{"compound": "KV2Br2Cl4", "space_group": "C2", "method": "SevenNet-0 (machine-learned potential)", "bulk modulus B [GPa]": 15}
{"compound": "intermetallic BaZn2AlGa4", "space_group": "Immm", "method": "PET-MAD-S 1.6 (machine-learned potential)", "bulk modulus B [GPa]": 55}
{"compound": "Ca2GeTe3", "space_group": "Immm", "method": "PBE0", "bulk modulus B [GPa]": 43}
{"compound": "CaYPTe", "space_group": "R3m", "method": "DFT-PBEsol", "bulk modulus B [GPa]": 60}
{"compound": "SrBaSH2", "space_group": "C2/m", "method": "DFT-r2SCAN", "bulk modulus B [GPa]": 39}
{"compound": "francium yttrium sulfide FrYS2", "space_group": "R-3m", "method": "DFT-PBEsol", "bulk modulus B [GPa]": 46}
{"compound": "titanium tungsten silicide Ti2WSi2", "space_group": "P4/mbm", "method": "DFT-HSE06", "bulk modulus B [GPa]": 200}
{"compound": "intermetallic Sc3Ir2Sn", "space_group": "P4/mmm", "method": "PET-OMat-S (machine-learned potential)", "bulk modulus B [GPa]": 101}
{"compound": "manganese telluride Mn5Te6", "space_group": "R-3", "method": "DFT-PBEsol", "bulk modulus B [GPa]": 40}
{"compound": "calcium magnesium cadmium telluride CaMg2CdTe4", "space_group": "I4/mmm", "method": "DFT-PBEsol", "bulk modulus B [GPa]": 48}
{"compound": "strontium scandium sulfide SrSc2S4", "space_group": "Cmcm", "method": "MACE-MPA-0 (machine-learned potential)", "bulk modulus B [GPa]": 67}
{"compound": "intermetallic Sc3Ir2Zn", "space_group": "P4/mmm", "method": "DFT-PBEsol", "bulk modulus B [GPa]": 132}